DFT results

zinc-blende GaP (F-43m), Sb atom occupying a Ga lattice site (Sb_Ga), total spin moment of 0 μB in the 0 charge state and 1 μB in the -1 charge state by r2SCAN (remark: one charge would lose its carrier to a band; this method missed its lab check) → (-/0) charge transition level above the VBM 1.85 eV, (-/0) charge transition level below the CBM 0.00 eV
α-Al2O3 (R-3c), interstitial Mo (Mo_i), total spin moment of 2 μB in the +4 charge state and 3 μB in the +3 charge state by DD-r²SCAN (remark: the same atoms are lower as another defect; an unsure charge correction) → (3+/4+) charge transition level above the VBM 2.26 eV, (3+/4+) charge transition level below the CBM 7.89 eV
single interstitial Hf atom in a-Si3N4, mean over the most stable site of each cell by PBEsol on r²SCAN geometries (remark: not checked against measurements; a learned potential made the glass; the guest binds to a flaw of the glass in some cells; this method may prefer other sites) → (0/2+) charge transition level above the VBM 1.02 eV
ordered AlSb0.125As0.875 (F-43m), C atom occupying an As lattice site (C_As), ordered alloy, 24g site, 4 Al neighbours at a mean 2.47 Å by HSE06 + a hydrogenic model with r²SCAN's band mass (remark: not checked against measurements) → (-/0) charge transition level above the VBM 0.08 eV, (-/0) charge transition level below the CBM 1.59 eV
o-HfO2 (Pca21), interstitial Al (Al_i) by r²SCAN with HSE06 band edges (remark: a lower state may be missing; a charge may not be stable; the host's gap may be too narrow; the carriers probably lie mostly on the host's atoms) → (2-/-) charge transition level above the VBM 5.37 eV, (2-/-) charge transition level below the CBM 0.71 eV, (3-/2-) charge transition level above the VBM 5.43 eV, (3-/2-) charge transition level below the CBM 0.65 eV
monoclinic ZrO2, Nb–H defect pair (Nb_Zr–H_i), lowest-energy structure taken separately for each charge by r2SCAN (remark: not checked against measurements) → (-/0) charge transition level above the VBM 3.57 eV, pressure coefficient of the energy separation from the VBM up to the (0/-1) level 24 meV/GPa, ∂(E_CBM − ε(0/-1))/∂P -23 meV/GPa
ordered Mg0.25Zn0.75Se (P-43m), Nb atom occupying a Zn lattice site (Nb_Zn), chemically ordered alloy by r²SCAN with HSE06 band edges (remark: less sure for a partly filled d or f shell; the host's gap may be too narrow) → (+/2+) charge transition level above the VBM 0.72 eV, (+/2+) charge transition level below the CBM 1.92 eV, (0/+) charge transition level above the VBM 2.36 eV, (0/+) charge transition level below the CBM 0.27 eV
4H-SiC (P63mc), O–vacancy defect pair (O_C–V_C), hk configuration on C sites, total magnetic moment 1 μ_B for q = +3 and 0 μ_B for q = +2 by DD-r²SCAN (remark: one charge is never the lowest (negative U); the pair isn't bound at some charges) → (2+/3+) charge transition level above the VBM 0.44 eV, (2+/3+) charge transition level below the CBM 3.07 eV